Simulation summary

| crystal | space group | case | functional | result |
|---|---|---|---|---|
| MgPbSnS3 (11-20) surface | P3m1 | 7.9 Å thick film | r2SCAN | ionization potential (IP) 4.84 eV |
| WMoGe4 | Cmmm | neutral Mo vacancy, 36-atom cell | PBEsol | density of states N(E) averaged over approximately E_F ± 0.4 eV 0.221 states/eV per atom |
| Zn6Se5Te | P3m1 | - | r2SCAN | a 4.052 Å; c 19.98 Å |
| skutterudite YRu4P12 | - | - | HSE06 | density of states N(E) averaged over approximately E_F ± 0.4 eV 0.136 states/eV per atom |